Relaxed structures from a DFT study of these cases, among others:
- the reaction H(surface) + HI(g) → I(surface) + H2(g) on Ge(111), with one H on each top Ge atom, after replacing 0.8 H per nm² by I
- the reaction H(surface) + 1/2 I2(g) → I(surface) + 1/2 H2(g) on Ge(111), with one H on each top Ge atom, after replacing 0.8 H per nm² by I
- the removal of one surface atom as GeI(g) on Ge(111), with one H on each top Ge atom, after replacing 0.8 H per nm² by I
- the removal of one surface atom as GeH(g) on Ge(111), with one H on each top Ge atom
- the reaction H(surface) + HI(g) → I(surface) + H2(g) on Ge(111), with one H on each top Ge atom, after replacing 2.4 H per nm² by I
- the reaction H(surface) + 1/2 I2(g) → I(surface) + 1/2 H2(g) on Ge(111), with one H on each top Ge atom, after replacing 2.4 H per nm² by I
- the removal of one surface atom as GeI(g) on Ge(111), with one H on each top Ge atom, after replacing 2.4 H per nm² by I
- the removal of one surface atom as GeI2(g) on Ge(111), with one H on each top Ge atom, after replacing 2.4 H per nm² by I

They can include metastable forms and reference structures, such as a clean host or a free molecule. Learned potentials proposed many of the starting structures, and made any amorphous part.

The surface at one coverage (Ge54H17I), relaxed in r2SCAN+rVV10 with the first 27 atoms held:
72
Lattice="11.9997 0 0 -5.9999 10.3921 0 0 0 30" pbc="T T F"
H 0 0 2
H 4 0 2
H 8 0 2
H -2 3.464 2
H 2 3.464 2
H 6 3.464 2
H -4 6.928 2
H 0 6.928 2
H 4 6.928 2
Ge 0 0 3.541
Ge 4 0 3.541
Ge 8 0 3.541
Ge -2 3.464 3.541
Ge 2 3.464 3.541
Ge 6 3.464 3.541
Ge -4 6.928 3.541
Ge 0 6.928 3.541
Ge 4 6.928 3.541
Ge 0 2.309 4.358
Ge 4 2.309 4.358
Ge 8 2.309 4.358
Ge -2 5.773 4.358
Ge 2 5.773 4.358
Ge 6 5.773 4.358
Ge -4 9.237 4.358
Ge 0 9.237 4.358
Ge 4 9.237 4.358
Ge 0 2.311 6.794
Ge 4.004 2.311 6.792
Ge 7.996 2.311 6.792
Ge -1.999 5.773 6.795
Ge 2 5.773 6.795
Ge 6 5.768 6.792
Ge -3.998 9.236 6.794
Ge 0 9.237 6.795
Ge 3.998 9.236 6.794
Ge 2.003 1.156 7.604
Ge 6 1.153 7.614
Ge 9.997 1.156 7.604
Ge 0 4.619 7.614
Ge 3.999 4.619 7.614
Ge 8.001 4.619 7.614
Ge -1.999 8.082 7.614
Ge 2 8.082 7.614
Ge 6 8.079 7.603
Ge 2.022 1.167 10.046
Ge 9.978 1.167 10.046
Ge 6 8.057 10.046
Ge 6 1.154 10.053
Ge 0 4.618 10.055
Ge 4 4.618 10.053
Ge 8 4.618 10.053
Ge -2 8.082 10.055
Ge 2.001 8.082 10.055
Ge 0 0 10.759
Ge -1.999 3.469 10.844
Ge 2 3.469 10.844
Ge 6 3.463 10.836
Ge -3.995 6.925 10.844
Ge 0 6.928 10.837
Ge 3.995 6.925 10.844
Ge -1.995 10.389 10.844
Ge 1.996 10.389 10.844
H 4.003 0.004 12.383
H 7.997 0.004 12.383
H 2.005 3.463 12.383
H 6 3.463 12.377
H 9.995 3.464 12.383
H 0 6.928 12.378
H 4.003 6.923 12.383
H 7.998 6.923 12.383
I 0 0 13.326

The surface at one coverage (Ge54H15I3), relaxed in r2SCAN+rVV10 with the first 27 atoms held:
72
Lattice="11.9997 0 0 -5.9999 10.3921 0 0 0 30" pbc="T T F"
H 0 0 2
H 4 0 2
H 8 0 2
H -2 3.464 2
H 2 3.464 2
H 6 3.464 2
H -4 6.928 2
H 0 6.928 2
H 4 6.928 2
Ge 0 0 3.541
Ge 4 0 3.541
Ge 8 0 3.541
Ge -2 3.464 3.541
Ge 2 3.464 3.541
Ge 6 3.464 3.541
Ge -4 6.928 3.541
Ge 0 6.928 3.541
Ge 4 6.928 3.541
Ge 0 2.309 4.358
Ge 4 2.309 4.358
Ge 8 2.309 4.358
Ge -2 5.773 4.358
Ge 2 5.773 4.358
Ge 6 5.773 4.358
Ge -4 9.237 4.358
Ge 0 9.237 4.358
Ge 4 9.237 4.358
Ge 0.003 2.311 6.794
Ge 3.997 2.311 6.794
Ge 8 2.306 6.794
Ge -2.003 5.775 6.794
Ge 2 5.77 6.794
Ge 6.003 5.775 6.794
Ge -4 9.234 6.794
Ge 0.003 9.239 6.794
Ge 3.997 9.239 6.794
Ge 2 1.15 7.611
Ge 5.996 1.157 7.611
Ge 10.004 1.157 7.611
Ge -0.003 4.621 7.611
Ge 4.004 4.621 7.611
Ge 8 4.614 7.611
Ge -1.996 8.085 7.611
Ge 2 8.078 7.611
Ge 5.996 8.085 7.611
Ge 2 1.129 10.055
Ge 5.978 1.167 10.055
Ge 10.022 1.167 10.055
Ge -0.021 4.631 10.055
Ge 4.022 4.631 10.055
Ge 8 4.593 10.055
Ge -1.978 8.095 10.055
Ge 2 8.057 10.055
Ge 5.978 8.095 10.055
Ge 8 0 10.771
Ge 2 3.464 10.771
Ge -4 6.928 10.771
Ge 0 0 10.868
Ge 4 0 10.868
Ge -2 3.464 10.868
Ge 6 3.464 10.868
Ge 0 6.928 10.868
Ge 4 6.928 10.868
H 0 0 12.403
H 4 0 12.403
H -2 3.464 12.403
H 6 3.464 12.403
H 0 6.928 12.403
H 4 6.928 12.403
I 8 0 13.33
I 2 3.463 13.33
I -4 6.928 13.33

The surface at one coverage (Ge54H12I6), relaxed in r2SCAN+rVV10 with the first 27 atoms held:
72
Lattice="11.9997 0 0 -5.9999 10.3921 0 0 0 30" pbc="T T F"
H 0 0 2
H 4 0 2
H 8 0 2
H -2 3.464 2
H 2 3.464 2
H 6 3.464 2
H -4 6.928 2
H 0 6.928 2
H 4 6.928 2
Ge 0 0 3.541
Ge 4 0 3.541
Ge 8 0 3.541
Ge -2 3.464 3.541
Ge 2 3.464 3.541
Ge 6 3.464 3.541
Ge -4 6.928 3.541
Ge 0 6.928 3.541
Ge 4 6.928 3.541
Ge 0 2.309 4.358
Ge 4 2.309 4.358
Ge 8 2.309 4.358
Ge -2 5.773 4.358
Ge 2 5.773 4.358
Ge 6 5.773 4.358
Ge -4 9.237 4.358
Ge 0 9.237 4.358
Ge 4 9.237 4.358
Ge -0.003 2.312 6.796
Ge 3.999 2.311 6.78
Ge 7.996 2.312 6.795
Ge -2.004 5.777 6.795
Ge 1.997 5.776 6.796
Ge 5.999 5.775 6.78
Ge -4.001 9.239 6.78
Ge -0.004 9.241 6.795
Ge 3.997 9.24 6.796
Ge 2.001 1.155 7.587
Ge 5.993 1.159 7.601
Ge 9.998 1.157 7.621
Ge -0.002 4.621 7.621
Ge 4.001 4.619 7.587
Ge 7.993 4.623 7.601
Ge -2.007 8.087 7.601
Ge 1.998 8.085 7.621
Ge 6.001 8.083 7.587
Ge 2.026 1.139 10.022
Ge 5.971 1.172 10.037
Ge 4.026 4.603 10.022
Ge 7.971 4.636 10.037
Ge -2.029 8.1 10.037
Ge 6.026 8.067 10.022
Ge 10.001 1.154 10.082
Ge 0.001 4.618 10.083
Ge 2.001 8.082 10.083
Ge 7.97 0.017 10.822
Ge 2.025 3.45 10.802
Ge 9.97 3.481 10.822
Ge -0.03 6.945 10.822
Ge 4.024 6.914 10.802
Ge -5.975 10.377 10.802
Ge 6.004 3.462 10.865
Ge -3.996 6.926 10.865
Ge -1.996 10.39 10.865
H 3.99 0.007 12.396
H 5.99 3.471 12.396
H 7.99 6.935 12.396
I 7.784 0.132 13.347
I 2.224 3.339 13.327
I 9.782 3.592 13.347
I 4.224 6.803 13.327
I -0.219 7.055 13.347
I -5.778 10.264 13.327

The surface at one coverage (Ge54H9I9), relaxed in r2SCAN+rVV10 with the first 27 atoms held:
72
Lattice="11.9997 0 0 -5.9999 10.3921 0 0 0 30" pbc="T T F"
H 0 0 2
H 4 0 2
H 8 0 2
H -2 3.464 2
H 2 3.464 2
H 6 3.464 2
H -4 6.928 2
H 0 6.928 2
H 4 6.928 2
Ge 0 0 3.541
Ge 4 0 3.541
Ge 8 0 3.541
Ge -2 3.464 3.541
Ge 2 3.464 3.541
Ge 6 3.464 3.541
Ge -4 6.928 3.541
Ge 0 6.928 3.541
Ge 4 6.928 3.541
Ge 0 2.309 4.358
Ge 4 2.309 4.358
Ge 8 2.309 4.358
Ge -2 5.773 4.358
Ge 2 5.773 4.358
Ge 6 5.773 4.358
Ge -4 9.237 4.358
Ge 0 9.237 4.358
Ge 4 9.237 4.358
Ge -0.001 2.311 6.791
Ge 3.999 2.312 6.791
Ge 7.999 2.311 6.791
Ge -2.001 5.776 6.791
Ge 1.999 5.776 6.791
Ge 5.999 5.776 6.791
Ge -4.001 9.239 6.791
Ge -0.001 9.239 6.791
Ge 3.999 9.239 6.791
Ge 1.999 1.157 7.604
Ge 5.999 1.157 7.604
Ge 9.999 1.157 7.604
Ge -0.001 4.621 7.604
Ge 3.999 4.621 7.604
Ge 7.999 4.621 7.604
Ge -2.001 8.085 7.604
Ge 1.999 8.085 7.604
Ge 5.999 8.085 7.604
Ge 1.998 1.151 10.05
Ge 5.998 1.151 10.05
Ge 9.998 1.151 10.05
Ge -0.002 4.615 10.05
Ge 3.998 4.615 10.05
Ge 7.998 4.615 10.05
Ge -2.002 8.079 10.05
Ge 1.998 8.079 10.05
Ge 5.998 8.079 10.05
Ge 1.998 3.461 10.839
Ge 5.998 3.461 10.839
Ge 9.998 3.461 10.839
Ge -0.002 6.925 10.839
Ge 3.998 6.925 10.839
Ge 7.998 6.925 10.839
Ge -2.002 10.389 10.839
Ge 1.998 10.389 10.839
Ge 5.998 10.389 10.839
I -0.001 0.015 13.356
I 3.999 0.015 13.356
I 7.999 0.015 13.356
I -2.001 3.479 13.356
I 1.999 3.479 13.357
I 5.999 3.479 13.357
I -4.001 6.943 13.356
I -0.001 6.943 13.356
I 3.999 6.943 13.356
